Computed values

Crystal  Case  Theory  Remark  Result
Si2H6* on ScSi(010) (Sc/Si termination, cell with c < a < b)  -  r2SCAN+rVV10//rev-vdW-DF2  the same calculation in rev-vdW-DF2 missed its lab check  adsorption energy (negative if bound) -1.93 eV; formation energy (against SiH4(g) and H2(g)) -1.80 eV
AsH3 adsorbed on 4H-SiC(0001), with one H on each top Si atom  coverage 1.02 per nm², intact  r2SCAN+rVV10  not checked against measurements  adsorption energy (negative if bound) -0.13 eV
atomic N adsorbed on hydroxylated anatase TiO2(001), with 4.7 terminal OH per nm²  coverage 0.78 per nm²  r2SCAN+rVV10  not checked against measurements; the real surface's reconstruction is left out; at best metastable, as a reacted form is lower in r2SCAN+rVV10; a bond of the surface opens  adsorption energy (negative if bound) -1.39 eV; adsorption energy (against half a free N2 molecule) 3.40 eV
SiH3(NMe2) adsorbed on bare Ge(100), with buckled dimers (p(2×2))  coverage 0.78 per nm², intact  RPA@PBEsol//r2SCAN+rVV10  not checked against measurements  adsorption energy (negative if bound) -1.27 eV